Crystal & Symmetry & Case & Method & Remark & Result \\
\hline
Au3AgIn3Sb2 & C222, orthorhombic & - & r2SCAN meta-GGA & - & theoretical density 9.877 g/cm³; avg. NN distance rNN 2.834 Å; a-axis length 6.558 Å; lattice parameter b 19.66 Å; cell length c 6.710 Å \\
Sc2H2IBr3 & P3m1, trigonal & - & HSE06+D3 & - & theoretical density 4.566 g/cm³; avg. NN distance rNN 2.454 Å; a-axis length 3.640 Å; cell length c 14.54 Å; average distance from the I site to its 6 nearest neighbors 2.921 Å \\
MnSnS4 & P2/m, monoclinic & ferromagnetic (001) planes stacked antiferromagnetically & r2SCAN+rVV10 & - & theoretical density 4.050 g/cm³; avg. NN distance rNN 2.411 Å \\
Ca2Ni3P & R-3m, rhombohedral & - & GGA-PBEsol & - & theoretical density 5.423 g/cm³; avg. NN distance rNN 2.581 Å; a-axis length 5.100 Å; cell length c 11.71 Å; average distance from the Ni site to its 12 nearest neighbors 2.713 Å \\
C15 LaFe2 & - & - & r2SCAN meta-GGA & - & theoretical density 7.724 g/cm³; avg. NN distance rNN 2.824 Å; a-axis length 7.554 Å; average distance from the Fe site to its 6 nearest neighbors 2.671 Å \\
HfRuNiSi2 & Cccm, orthorhombic & - & r2SCAN meta-GGA & - & theoretical density 9.141 g/cm³; avg. NN distance rNN 2.400 Å; a-axis length 5.368 Å; lattice parameter b 9.511 Å; cell length c 5.613 Å; average distance from the Ru site to its 4 nearest neighbors 2.326 Å \\
Y2SbTe & Fd-3m & - & r2SCAN meta-GGA & - & theoretical density 5.965 g/cm³; avg. NN distance rNN 3.073 Å; a-axis length 12.39 Å \\
Ag2FeGeSe4 & Pmn2_1, orthorhombic & - & GGA-PBEsol & not the ground state & theoretical density 5.755 g/cm³; avg. NN distance rNN 2.427 Å; a-axis length 7.868 Å; lattice parameter b 7.177 Å; cell length c 6.745 Å; average distance from the Ag site to its 4 nearest neighbors 2.598 Å \\
C3Si2 & Imma, orthorhombic & - & r2SCAN meta-GGA & - & theoretical density 3.178 g/cm³; avg. NN distance rNN 1.766 Å; a-axis length 2.885 Å; lattice parameter b 2.987 Å; cell length c 22.36 Å; average distance from the C site to its 4 nearest neighbors 1.781 Å \\
Ti2Pd5Cu & I4/mmm, tetragonal & - & r2SCAN meta-GGA & - & theoretical density 9.855 g/cm³; avg. NN distance rNN 2.724 Å; a-axis length 5.553 Å; cell length c 7.555 Å; average distance from the Ti site to its 12 nearest neighbors 2.742 Å \\
Li2AgAsI6 & R-3 & - & GGA-PBEsol & - & theoretical density 5.228 g/cm³; avg. NN distance rNN 2.891 Å; a-axis length 7.201 Å; cell length c 20.33 Å; average distance from the Ag site to its 6 nearest neighbors 2.974 Å \\
CaSnS2 & P4/nmm & started as Pmn21 & GGA-PBEsol & - & theoretical density 3.975 g/cm³; avg. NN distance rNN 2.816 Å; a-axis length 4.029 Å; cell length c 11.47 Å; minimum distance from Sn to any other atom 2.846 Å \\
Co2CuAl4 & R-3m, rhombohedral & - & r2SCAN meta-GGA & - & theoretical density 5.304 g/cm³; avg. NN distance rNN 2.404 Å; a-axis length 4.052 Å; cell length c 19.11 Å; average distance from the Cu site to its 14 nearest neighbors 2.637 Å \\
BaCaBiF & P4/nmm, tetragonal & - & HSE06 hybrid DFT & - & theoretical density 5.467 g/cm³; avg. NN distance rNN 2.956 Å; a-axis length 4.988 Å; cell length c 9.898 Å; average distance from the Ca site to its 8 nearest neighbors 3.355 Å \\
VPt3 & P6_3/mmc, hexagonal & - & r2SCAN meta-GGA & - & theoretical density 17.93 g/cm³; avg. NN distance rNN 2.716 Å; a-axis length 5.505 Å; cell length c 4.489 Å; minimum distance from Pt to any other atom 2.709 Å \\
In2CoSn & F-43m, cubic & - & r2SCAN meta-GGA & - & theoretical density 8.283 g/cm³; avg. NN distance rNN 2.982 Å; a-axis length 6.887 Å; average distance from the In site to its 8 nearest neighbors 2.982 Å \\